Simulation summary

| Crystal | Symmetry | System | Theory | Remark | Result |
|---|---|---|---|---|---|
| Co1 Fe2 Ga1 | F-43m | - | PBEsol | - | n at 193 nm 1.843; absorption index k at 193 nm 1.675 |
| Al2 As1 Ga2 N2 P1 | Amm2 | (1,1) superlattice | r2SCAN | doubtful | n at 193 nm 2.420 |